* V3N2 in No. 157: DFT (r2SCAN) maximum on-site magnetic moment 0.74 μ_B, μ0M 0.04 T, magnitude of the spin polarisation of the Fermi-level density of states 4 %, energy advantage of parallel spin alignment over the best alternative arrangement -9 meV per magnetic atom